Crystal; Symmetry; Functional; Result; expt.
MgMnAl2O6; No. 146; r2SCAN+U; "ρ_calc 4.23 g/cm3; E_compound − E_competing phases 41 meV atom⁻¹"; -
AuSn2; No. 205; r²SCAN; "ρ_calc 9.56 g/cm3; cohesive energy per atom 3.37 eV per atom; DOS at the Fermi level 0.602 per eV per atom"; AuSn2 (ε, orthorhombic, Pbca): density 10.07 g/cm³
Sr2CoO3F; No. 41; r²SCAN; "ρ_calc 5.25 g/cm3; E_compound − E_competing phases 24 meV atom⁻¹; cohesive energy per atom 5.21 eV per atom"; -
Ag6Mg2Ni3O8; P2/m; r²SCAN; "ρ_calc 7.20 g/cm3; E_compound − E_competing phases 44 meV atom⁻¹; cohesive energy per atom 4.11 eV per atom; DOS at the Fermi level 0.15 per eV per atom"; -
YCuTe2; No. 156; r²SCAN; "ρ_calc 6.00 g/cm3; E_compound − E_competing phases 30 meV atom⁻¹; cohesive energy per atom 4.20 eV per atom"; -
UNF; No. 129; r²SCAN; "ρ_calc 10.20 g/cm3; E_compound − E_competing phases -63 meV atom⁻¹; cohesive energy per atom 6.48 eV per atom"; UNF (tetragonal): density 10.01 g/cm³ (powder, X-ray density)
ScSeCl; No. 59; r2SCAN+rVV10; "ρ_calc 3.58 g/cm3; E_compound − E_competing phases 13 meV atom⁻¹; cohesive energy per atom 4.94 eV per atom"; -
LiZnTeCl; Pca21; r2SCAN+D4; "ρ_calc 3.92 g/cm3; E_compound − E_competing phases 111 meV atom⁻¹"; -
Ti2OF5; No. 44; r2SCAN+U; ρ_calc 3.02 g/cm3; -
TaBeB; No. 187; PBE; "ρ_calc 11.14 g/cm3; cohesive energy per atom 6.72 eV per atom; DOS at the Fermi level 0.06 per eV per atom"; -
NaLi(O2)2; No. 5; r²SCAN; "ρ_calc 2.27 g/cm3; E_compound − E_competing phases 61 meV atom⁻¹; cohesive energy per atom 3.22 eV per atom"; -
Y2Cr2C3; No. 12; r²SCAN; "ρ_calc 5.59 g/cm3; cohesive energy per atom 5.78 eV per atom; DOS at the Fermi level 0.408 per eV per atom"; -
Cs2C7N10; No. 1; r2SCAN+rVV10; "ρ_calc 2.58 g/cm3; E_compound − E_competing phases 42 meV atom⁻¹; cohesive energy per atom 5.59 eV per atom"; -
GdRhZn2; No. 139; r²SCAN; "ρ_calc 9.45 g/cm3; E_compound − E_competing phases 144 meV atom⁻¹; cohesive energy per atom 3.54 eV per atom; DOS at the Fermi level 0.34 per eV per atom"; -
Ni3In; P63/mmc; r²SCAN; "ρ_calc 9.52 g/cm3; E_compound − E_competing phases 51 meV atom⁻¹; DOS at the Fermi level 0.65 per eV per atom"; -
Ba2SrMoO6; No. 225; r²SCAN; "ρ_calc 5.79 g/cm3; E_compound − E_competing phases 24 meV atom⁻¹; cohesive energy per atom 5.70 eV per atom"; -